Computed values

LiNbF6 (Fm-3m) was studied in DFT (PBEsol), where its polycrystalline shear modulus in the Voigt-Reuss-Hill approximation equals 18.18 GPa, its Hill Young's modulus EH equals 46.41 GPa, its elastic stiffness constant C11 equals 67.83 GPa, its elastic stiffness constant C12 equals 17.89 GPa and its elastic stiffness constant C44 equals 14.68 GPa. Within rVV10, trigonal Ge4TeSSe6 (P3m1, #156) is found to have an atomic volume of 24 Å^3/atom. Within DFT (PBEsol), Mg3Zn4S5Se2 (R3m) (+1.2% shear strain between [0001] and [11-20]) (remark: without LO-TO splitting) is found to have a highest Γ-point phonon frequency of 396 cm-1. rhombohedral Cd2In2O5 (R3m, #160) was studied in DFT (PBEsol), where its polycrystalline shear modulus in the Voigt-Reuss-Hill approximation equals 26.65 GPa, its Hill Young's modulus EH equals 74.89 GPa, its elastic stiffness constant C11 equals 175.9 GPa, its elastic stiffness constant C12 equals 133.5 GPa, its elastic stiffness constant C13 equals 92.71 GPa and its elastic stiffness constant C33 equals 194.9 GPa.